Simulation summary

formula, system, functional, QTAIM charge of the reacting C atom in the transition state [e], QTAIM charge of the reacting F atom in the transition state [e]
clean tungsten-terminated WC(0001) surface, "etch step CHF3(g) → CHF2 (on 3 W) + F (on 3 W) (CHF3 breaking its C-F bond), 0.88 nm² surface cell", r2SCAN+rVV10, 1.57, -0.69